SrNb₇O₉ [P4/mmm, No. 123] by phonons alone in r²SCAN, at 300 K -> mean free path of electrons at 300 K in r2SCAN, with any correction for spin-orbit coupling 7.2 nm, phonon-limited resistivity at 300 K 41.73 μΩ cm
YInS₃ [Pnma, No. 62] by r²SCAN, from the elastic constants -> longitudinal sound speed of a polycrystal 5.19 km/s, shear sound speed of a polycrystal 2.81 km/s, Debye temperature from the elastic constants 336 K
YNi₄Ge₂ [Pnma, No. 62], (001) face, spin polarisation off by r2SCAN -> surface energy 1.25 J/m²
PtRhTe3 [R-3m] by r²SCAN+rVV10 -> shear modulus 24 GPa, Young's modulus 64 GPa